Calculated properties

Q: What does DFT-r2SCAN give for Cu substituting for Si at the B20 CoSi(001)/Ti-terminated TiN(111) coincidence interface (most stable site, one solute atom per 1.15 nm², matched at 6:15 surface cells, rotated by 0°, TiN strained by 1.5% and -2.4%) (remark: an idealized interface, with no sites tried inside the TiN; r2SCAN probably overstates its magnetism; the host has moments that may be an artifact; the interface was relaxed in a higher electronic state)?
A: The closest Cu-Si separation at the solute atom is 2.40 Å, the closest Cu-Co separation at the solute atom is 2.40 Å, the closest Cu-Ti separation at the solute atom is 2.69 Å, the atoms-in-molecules (AIM) charge of the Cu solute atom is -0.25 e, the μ_Hirshfeld(Cu solute) is 0.00 μ_B and the Voronoi volume of the Cu solute is 13.1 Å3.

Task: estimate the DFT-r2SCAN result for Cu replacing Mo at the (103)[010] STGB in C11b MoSi₂ (most stable site, one solute atom per 0.99 nm²).
Answer: closest Cu-Si separation at the solute atom 2.43 Å, closest Cu-Mo separation at the solute atom 2.97 Å, atoms-in-molecules (AIM) charge of the Cu solute atom -0.06 e and Voronoi volume of the Cu solute 13.5 Å3